amorphous Ta2O5 film surface with an areal OH density of 4.7/nm², reaction O-H* + Hf(NMe2)4 → O-Hf(NMe2)3* + HNMe2 (Hf(NMe2)4 = tetrakis(dimethylamido)hafnium) at a full inhibitor layer of trimethoxy(propyl)silane (bound by Si(nPr)(OMe)3 + H* → SiC5H13O2* + CH4O; 1.6 per nm²), 1.27 nm² supercell
functional: rev-vdW-DF2//r2SCAN+rVV10
remark: not checked against measurements; one patch of a glass that a learned potential made; other bonds change too; the slab has a lower form
ETS relative to the separated reactants: -1.14 eV
adsorbed-product state energy with respect to the isolated reactants: -1.71 eV
reaction energy from the separated reactants to the separated products: -1.56 eV

amorphous HfO2 film surface with an areal OH density of 6.7/nm², reaction O-H* + Ru(tmm)(CO)3 → O-Ru(CO)3(tmm·H)* (Ru(tmm)(CO)3 = tricarbonyl(trimethylenemethane)ruthenium) at a full inhibitor layer of trimethoxy(propyl)silane (bound by Si(nPr)(OMe)3 + H* → SiC5H13O2* + CH4O; 2.5 per nm²), less one molecule per cell,, 1.19 nm² supercell
functional: rev-vdW-DF2//r2SCAN+rVV10
remark: not checked against measurements; one patch of a glass that a learned potential made
ETS relative to the separated reactants: 0.94 eV
activation barrier from the adsorbed state: 1.55 eV
inhibitor-induced shift in transition-state energy (inhibited minus uninhibited surface, each at its best site): 0.41 eV

glassy GeS2, reaction Ge-S + H2O → Ge-OH + H-S of one molecule with one Ge-S bond, single typical site: bond length 2.22 Å, Ge under attack with 4 S neighbors, departing S with 2 Ge neighbors and a bond angle of 100°
functional: r2SCAN+rVV10
remark: barely checked against measurements; a learned potential made the glass; probably about 0.2 eV too low, to judge by coupled cluster on molecules; a higher saddle may lie on the way
reaction barrier measured from the free molecule and the empty glass: 0.71 eV
ΔE‡ relative to the molecule's lowest minimum beside the bond: 1.02 eV

amorphous Al2O3 with 7.2 OH per nm², reaction O-[C4H12NSi]* + Mo(NtBu)2(NMe2)2 → O-Mo(NtBu)2(NMe2)* + [C4H12NSi]NMe2 (Mo(NtBu)2(NMe2)2 = bis(tert-butylimido)bis(dimethylamido)molybdenum) at a full inhibitor layer of bis(dimethylamino)dimethylsilane (bound by SiMe2(NMe2)2 + H* → SiC4H12N* + C2H7N; 1.8 per nm²), less one molecule per cell,, 1.11 nm² cell
functional: rev-vdW-DF2//r2SCAN+rVV10
remark: not checked against measurements; an unconfirmed saddle; one patch of a glass that a learned potential made; other bonds change too; the slab has a lower form
ETS relative to the separated reactants: 0.66 eV

bare W(110) surface, reaction [C2H5S]* + HfCp(NMe2)3 → NMe2* + [C2H5S]Hf(C5H5)(NMe2)2 (HfCp(NMe2)3 = (cyclopentadienyl)tris(dimethylamido)hafnium) at a full inhibitor layer of ethanethiol (bound by EtSH → C2H5S* + ½ H2; 6.1 per nm²), less one molecule per cell,, 1.48 nm² supercell
functional: r2SCAN+rVV10
remark: not checked against measurements; from a constrained structure, not a true saddle
ETS relative to the separated reactants: 1.85 eV
activation barrier from the adsorbed state: 2.46 eV

bare Ru(0001) surface, reaction Ru(cymene)(chd) → C16H21Ru* + H* (by C-H scission; Ru(cymene)(chd) = (1,3-cyclohexadiene)(p-cymene)ruthenium) at a full inhibitor layer of acetylacetone (enol) (bound by Hacac → C5H7O2* + ½ H2; 2.5 per nm²), 1.57 nm² supercell
functional: optB88-vdW//r2SCAN+rVV10
remark: not checked against measurements; the inhibitors move aside, over an unknown barrier
ETS relative to the separated reactants: 0.85 eV
activation barrier from the adsorbed state: 2.08 eV
inhibitor-induced shift in transition-state energy (inhibited minus uninhibited surface, each at its best site): 2.59 eV

amorphous SiO2 film surface with an areal OH density of 4.1/nm², reaction O-H* + Ru(tmm)(CO)3 → O-Ru(CO)3(tmm·H)* (Ru(tmm)(CO)3 = tricarbonyl(trimethylenemethane)ruthenium) at a full inhibitor layer of 2,2,6,6-tetramethyl-3,5-heptanedione (enol) (bound by Hthd + OH* → C11H19O2* + H2O; 1.4 per nm²), less one molecule per cell,, 1.45 nm² supercell
functional: r2SCAN+rVV10
remark: not checked against measurements; one patch of a glass that a learned potential made; the slab has a lower form
ETS relative to the separated reactants: 0.29 eV
activation barrier from the adsorbed state: 1.11 eV
inhibitor-induced shift in transition-state energy (inhibited minus uninhibited surface, each at its best site): 0.13 eV
adsorbed-product state energy with respect to the isolated reactants: -0.94 eV

amorphous Si3N4 with 4.3 NH2 and 4.3 NH per nm², reaction Mo(CO)6 → MoC6O6(NH2)* (in which the surface's Si-N bond parts, with what it took from the surface in brackets) at a full inhibitor layer of butyltrihydroxysilane (bound by Si(nBu)(OH)3 + NH2* → SiC4H11O3* + NH3; 3.4 per nm²), less one molecule per cell,, 1.16 nm² cell
functional: rev-vdW-DF2//r2SCAN+rVV10
remark: not checked against measurements; its edge-sharing tetrahedra may be unusually reactive; one patch of a glass that a learned potential made; the reference layer relaxed to a lower form; the slab has a lower form
ETS relative to the separated reactants: 1.41 eV
activation barrier from the adsorbed state: 2.15 eV
inhibitor-induced shift in transition-state energy (inhibited minus uninhibited surface, each at its best site): 0.37 eV
adsorbed-product state energy with respect to the isolated reactants: 0.53 eV

PSG with a 1:8 P:Si atomic ratio (modeled as Si32P4O74), reaction Si-O + HCl → Si-Cl + H-O of one molecule with one Si-O bond, at one Si–O–Si linkage of 137°, 1.63 Å breaking bond selected for a low-energy final state, target Si bonded to 4 O, leaving O to 2 Si
functional: rev-vdW-DF2 on r2SCAN+rVV10 geometries
remark: barely checked against measurements; the glass is a bond-switching model; probably about 0.2 eV too low, to judge by coupled cluster on molecules
reaction barrier measured from the free molecule and the empty glass: 2.18 eV

bare Cu(111) surface, reaction RuO4 → RuO3* + O* at a full inhibitor layer of 1,3-dimethylimidazol-2-ylidene (bound by IMe → C5H7N2* + ½ H2; 3.4 per nm²), less one molecule per cell,, 1.48 nm² supercell
functional: rev-vdW-DF2//r2SCAN+rVV10
remark: not checked against measurements; the inhibitors move aside, over an unknown barrier
ETS relative to the separated reactants: -2.35 eV
activation barrier from the adsorbed state: 0.63 eV
inhibitor-induced shift in transition-state energy (inhibited minus uninhibited surface, each at its best site): -0.56 eV
adsorbed-product state energy with respect to the isolated reactants: -2.56 eV

glassy Si4O5N2, reaction Si-N + NH3 → Si-NH2 + H-N of one molecule with one Si-N bond, bond selected as typical, Si–N distance 1.71 Å, first shell of 4 N for the attacked Si and 3 Si for the leaving N, Si–N–Si angles involving the bond 113°, 129°
functional: r2SCAN+rVV10
remark: barely checked against measurements; a learned potential made the glass; other bonds change too; probably about 0.2 eV too low, to judge by coupled cluster on molecules; the attacked bond doesn't fully break
reaction barrier measured from the free molecule and the empty glass: 2.13 eV

porous OSG (SiCOH) with CH3/Si = 2/3 (Si27C18O45H54 cell), reaction Si-O + H2 → Si-H + H-O of one molecule with one Si-O bond, for one representative 1.63 Å Si–O bond, attacked Si coordinated by 3 O and 1 C, leaving O by 2 Si, Si–O–Si angle 133°
functional: rev-vdW-DF2 on r2SCAN+rVV10 geometries
remark: barely checked against measurements; the glass is a bond-switching model; probably about 0.2 eV too low, to judge by coupled cluster on molecules
reaction barrier measured from the free molecule and the empty glass: 2.63 eV
ΔE‡ relative to the molecule's lowest minimum beside the bond: 2.72 eV

clean (100)-oriented TiN surface, reaction MoCl5 → MoCl4* + Cl* at a full inhibitor layer of 1-hexyne (bound by BuCCH → C6H9* + ½ H2; 5.6 per nm²), 1.78 nm² supercell
functional: r2SCAN+rVV10
remark: not checked against measurements; the inhibitors move aside, over an unknown barrier; the top may be a constrained point on the way into the layer
ETS relative to the separated reactants: -0.43 eV
inhibitor-induced shift in transition-state energy (inhibited minus uninhibited surface, each at its best site): 5.20 eV

glassy Si2N2O, reaction Si-N + HF → Si-F + H-N of one molecule with one Si-N bond, avg. over 3 typical bond sites
functional: r2SCAN+rVV10
remark: barely checked against measurements; a learned potential made the glass; probably about 0.2 eV too low, to judge by coupled cluster on molecules; many such bonds gave no path; at some sites the attacked bond doesn't fully break
reaction barrier measured from the free molecule and the empty glass: 1.39 eV
ΔE‡ relative to the molecule's lowest minimum beside the bond: 1.87 eV

a-SiOCN containing 11 at.% H (Si40O40N18C10H14 cell), reaction Si-N + H2O → Si-OH + H-N of one molecule with one Si-N bond, at a representative 1.73 Å Si–N bond, attacked Si coordinated by 2 O, 1 N and 1 C, leaving N by 3 Si at 116° and 118° to the bond
functional: PBE0-D3(BJ) on r2SCAN+rVV10 geometries
remark: barely checked against measurements; the glass is a bond-switching model; probably about 0.2 eV too low, to judge by coupled cluster on molecules; the attacked bond doesn't fully break; a higher saddle may lie on the way
reaction barrier measured from the free molecule and the empty glass: 1.59 eV
ΔE‡ relative to the molecule's lowest minimum beside the bond: 2.17 eV

Si0.5Ge0.5(100)-(2×1), with one F on each dimer atom, etch step (*Si)2(*SiF)GeF + F(g) → (*Si)2GeF2 + *SiF• (F• breaking the Ge-Si dimer bond, from the Ge side), starting geometry around one Ge atom: Ge-F bond of 1.74 Å, Ge-Si bonds of 2.40, 2.41 and 2.46 Å, in a cell of 1.22 nm²
functional: HSE06-D3(BJ)//r2SCAN+rVV10 with a ωB97M-V cluster correction
remark: r2SCAN+rVV10 missed its lab check on barriers; a barrierless path may exist; its electronic state is in doubt; one random arrangement of the alloy; semilocal DFT tends to lower or remove radicals' barriers
transition state energy with respect to the separated reactants: -2.36 eV
reverse reaction barrier: 0.67 eV